Simulation summary

AuAg (space group No. 164)
functional: optPBE-vdW
volume: 18.2 Å^3/atom

As4S3 (space group R-3m), at 1.5 GPa
functional: rVV10
computed bandgap: 0.00 eV